Calculated properties

| Formula | Case | Method | Remark | Result |
|---|---|---|---|---|
| isolated Au adatom at the A-type step (square microfacet) of Al(111) | - | transition-state theory on r2SCAN+rVV10 | this method missed its lab check on barriers; only a scale, as the barrier is under 3 kT | k_terrace per path for hopping (T = 400 °C) 1.3e+11 s⁻¹ |
| wet chemical oxidation of the Si-Si bond in silicon (cluster model SiH₂F-SiH₃) by aqueous HO₂⁻ | 3 additional explicit water molecules, 1 M etchant, stepwise oxidation | ωB97M-V/C-PCM//B3LYP-D4 | this method missed its lab check; the change with temperature is unreliable | log10(k_Eyring/s⁻¹) per bond at 80 °C with 1 mol/L etchant 7.9 |
| reaction Ru(tmm)(CO)* → Ru(tmm)* + CO* on Ru(10-15) | tmm: trimethylenemethane | rev-vdW-DF2 | - | breaking Ru-C bond distance at the TS 2.66 angstrom; magnitude of the TS imaginary frequency with the slab atoms held fixed 131 cm^-1; net atomic Bader charges summed over the adsorbate in the transition state -0.59 e; ZPE(TS) − ZPE(reactant state) -0.03 eV |
| one Ca atom on free-standing graphene with a four-atom hole (one C and its three neighbours) | - | r2SCAN+rVV10 | not checked against measurements; leaving the opening costs more | penetration barrier through the sheet from the landing site 0.73 eV |
| gas-phase reaction SiF3(NHiPr) → SiF3 + NHiPr | - | a collision-limit estimate on PBE0-D3(BJ) | not checked against measurements | upper limit of log10 k∞ (k∞ in s⁻¹) at 200 °C -30.6; upper limit of log10 k∞ (k∞ in s⁻¹) at 300 °C -21.8; upper limit of log10 k∞ (k∞ in s⁻¹) at 400 °C -15.7 |
| the gas-phase dissociative ionization e⁻ + Al(vinyl)Cl → Al(vinyl) + Cl⁺ + 2 e⁻ | - | PBE0-D3(BJ)//ωB97X-D3(BJ) | not checked against measurements | reaction threshold energy from thermochemistry at 0 K 16.67 eV |
| perovskite-type SrHfO₃ | (110) film coherently strained by 0% in plane, P1̄, pseudocubic frame with a ≤ b, monodomain at 0 K and fixed strain | DFT-PBEsol | not checked against measurements | average static dielectric constant 30.2; zero-frequency dielectric constant for E ⊥ film plane 30.7; static κ along the a axis 31.8; total (electronic + ionic) dielectric constant along b 29.6; static εr along c 29.2 |
| solid Zr(C5Me5)(iPr-famd)Cl2 | molecular crystal, space group P212121, 4 formula units per primitive cell, an ordered model of a disordered crystal | rev-vdW-DF2 | this method missed its lab check on differences between like compounds; this functional's sublimation energies depend on the pseudopotentials | electronic energy change on sublimation (no vibrational terms) 133.3 kJ/mol; enthalpy of sublimation at 298 K, estimated as the static sublimation energy minus 2RT 128.3 kJ/mol; energy cost of breaking up the lattice into free molecules without geometry relaxation 138.3 kJ/mol; energy change upon gas-phase geometry optimization of a molecule extracted from the crystal -5.0 kJ/mol |
| 4H-SiC (P63mc) with Ge on 2.08% of the Si sites (1.0×10²¹ cm⁻³) | periodic array of neutral dopants, site beside 4 C (hexagonal), at the undoped r2SCAN lattice, site symmetry 3m, no spin-orbit coupling | DFT-r2SCAN | not checked against measurements; another form is close in energy, and other methods may prefer it | free-carrier-to-dopant ratio n_free/N_dop (carriers in host bands) 0.00 |
| CuAu-I Ga₀.₅Al₀.₅As | Gd_Ga defect, alloy with ordered site occupancies | DD-RSH-CAM | - | nearest-neighbor Gd-As distance (charge state 0) 2.75 angstrom; Δr(Gd) from the lattice site, q = 0 0.06 angstrom |
| α-germanium monotelluride | In_Ge defect, each chemical potential set to the energy per atom of the pure element | DFT-HSE06 | not checked against measurements | formation energy with the Fermi level at midgap -0.36 eV; q minimizing the formation energy E_f(q) at EF = Eg/2 above the VBM -1 e; formation energy in the 0 charge state with the Fermi level at the valence band maximum -0.18 eV; formation energy in the -1 charge state with the Fermi level at the valence band maximum 0.00 eV |
| free-standing (111) slab of monoclinic (P21/c) HfO₂ with 5 cation layers | 4 O adsorbed as peroxide per 49 Å² cell on each surface | r2SCAN+rVV10 | not checked against measurements; rough | E(triplet) − E(singlet) 3.4 eV |